First-principles data

When AlIn4N5 (R3m, #160) is calculated with HISS, the calculated energy gap is 1.8 eV.